First-principles data

Crystal; Symmetry; Theory; Remark; Bulk modulus [GPa]
Os4Al3Si; P4/mmm, no. 123; PET-OMat-S (machine-learned potential); -; 239
Hf6ZrTiPd4; I4mm, no. 107; PET-MAD-S 1.6 (machine-learned potential); -; 118
Rb2Mg2H4ClF; I4/mmm, no. 139; PET-MAD-S 1.6 (machine-learned potential); -; 39
CaLa2Hg3; P4/mmm, no. 123; SevenNet-0 (machine-learned potential); -; 43
TiSnPt2Se8; P2/m, no. 10; rVV10; -; 43
CaNi2SiAs; I4mm, no. 107; PBEsol; -; 111
GeBiTe3; P-31m, no. 162; LDA; -; 29
Pt5AlGa; P4/mmm, no. 123; PBEsol; -; 212
Hf2GeN; P63/mmc; PBEsol; -; 182
Ga3AlP2Sb2; Cmm2, no. 35; PBEsol; -; 66
MgMn3SeTe3; C2, no. 5; PBEsol; -; 40
WMnRuAl; F-43m; PBEsol; -; 272
Ni2InSn; P4/mmm, no. 123; PBEsol; -; 133
Mn4Fe2AlPb; I4/mmm, no. 139; PBEsol; -; 146
Zr2Hf3TiO2; Imm2, no. 44; PBEsol; -; 148
Fe4Pt5; I4/mmm, no. 139; EAM (force field); doubtful: the cell is unstable against strain in DFT; 220
KLi2AsS4; I-42m, no. 121; PBEsol; -; 29
Cd2Zn2SeTe3; P3m1, no. 156; PET-OMat-S (machine-learned potential); -; 39
Pt2Si2S5O; Cm, no. 8; rVV10; -; 32
Cd2Si2As3N; C2, no. 5; PET-OMat-S (machine-learned potential); -; 70
SrPdCuGe2; I-4m2, no. 119; PET-OMAD-S (machine-learned potential); -; 80
In2Ga2AlN5; Imm2; PET-OMAD-S+D3(BJ) (machine-learned potential); -; 166
Hf5Co; P4/mmm, no. 123; BEEF-vdW; -; 119
Mg2ScNbO6; C2/m, no. 12; PBEsol; -; 179
MgGeSe2; P-3m1; PBEsol; -; 65
AgCuIn2Se2S2; P1; MACE-MPA-0 (machine-learned potential); -; 50
AlNbO4; F-43m, no. 216; HSE06; -; 103
YZrCu2Ge2; P-6m2, no. 187; PBEsol; -; 115
AgGa2Ge; P4/mmm, no. 123; PBEsol; -; 77
BeZn3Te3S; Cm, no. 8; PBEsol; -; 58
CsK2Na2H5; C2/m, no. 12; PBEsol; -; 12
AsSeBr; P21/m; LDA; -; 29